- In₂At₃ [No. 141]: PBEsol (remark: doubtful: the k-mesh, or the interpolation on it, may be too coarse) electronic density of states near the Fermi level (within about 0.2 eV) 0.179 states/eV per atom
- AlB2-type scandium diboride, biaxially strained by +1.6% in the (0001) plane, cell otherwise fixed: PBEsol electronic density of states near the Fermi level (within about 0.2 eV) 0.307 states/eV per atom, avg. Fermi velocity v_F 6.024 10⁵ m/s, ΔE vs. the undeformed cell 8.449 meV/atom, direction-averaged in-plane stress σ_ip (positive for tension) 8.484 GPa
- Mo5W [P4/mmm], on the lattice of Ta5W: HSE06 electronic density of states near the Fermi level (within about 0.2 eV) 0.478 states/eV per atom
- AgCuHf [No. 107]: BEEF-vdW electronic density of states near the Fermi level (within about 0.2 eV) 0.607 states/eV per atom, avg. Fermi velocity v_F 2.781 10⁵ m/s, direction-averaged Drude plasma frequency 3.212 eV, ab-plane unscreened plasma frequency 3.490 eV, intraband plasma energy for polarisation parallel to the c axis 2.565 eV, orientationally averaged ρλ figure of merit 18.07 10⁻¹⁶ Ω m²
- ScLuLa₆O₂ [No. 225], (001) plane strained biaxially by -1%: WC electronic density of states near the Fermi level (within about 0.2 eV) 0.891 states/eV per atom
- MgTaCu4 [F-43m]: r2SCAN electronic density of states near the Fermi level (within about 0.2 eV) 0.620 states/eV per atom, direction-averaged Drude plasma frequency 3.463 eV, orientationally averaged ρλ figure of merit 13.73 10⁻¹⁶ Ω m²
- Sn₂Au [No. 12]: HSE06 electronic density of states near the Fermi level (within about 0.2 eV) 0.363 states/eV per atom
- NbZrGe₂Sb₂ [No. 99]: rev-vdW-DF2 electronic density of states near the Fermi level (within about 0.2 eV) 0.306 states/eV per atom
- CsCl-type AlIr, (110) plane strained biaxially by +1.5%: r2SCAN+rVV10 electronic density of states near the Fermi level (within about 0.2 eV) 0.273 states/eV per atom, ΔE vs. the undeformed cell 8.318 meV/atom, direction-averaged in-plane stress σ_ip (positive for tension) 6.418 GPa
- NbTiSi₂ [No. 71], at the lattice parameters of TiVSi₂: HSE06 electronic density of states near the Fermi level (within about 0.2 eV) 0.372 states/eV per atom, avg. Fermi velocity v_F 6.795 10⁵ m/s
- GaIr₃YGd [No. 160], at 4 GPa: HSE06 electronic density of states near the Fermi level (within about 0.2 eV) 0.348 states/eV per atom, spin polarisation in the vicinity of the Fermi level 7.59 %, maximum local spin moment 7.097 μB
- ThSi2-type yttrium disilicide [No. 141], (001) plane strained biaxially by +1%: SCAN electronic density of states near the Fermi level (within about 0.2 eV) 0.435 states/eV per atom
- PdNa₃ [No. 139]: r2SCAN electronic density of states near the Fermi level (within about 0.2 eV) 0.350 states/eV per atom, avg. Fermi velocity v_F 6.693 10⁵ m/s
- Sc4InC2S [P-6m2]: v2-sregTM electronic density of states near the Fermi level (within about 0.2 eV) 0.273 states/eV per atom
- CuRh₂Zr [No. 225], at the lattice parameters of NbRh₂Cu: HISS+SOC electronic density of states near the Fermi level (within about 0.2 eV) 0.418 states/eV per atom, avg. Fermi velocity v_F 6.159 10⁵ m/s
- Ni2B [I4/mcm], +2.4% uniaxial strain along [001], other dimensions held: HSE06 electronic density of states near the Fermi level (within about 0.2 eV) 0.366 states/eV per atom, ΔE vs. the undeformed cell 5.429 meV/atom, uniaxial stress (tension positive) 8.471 GPa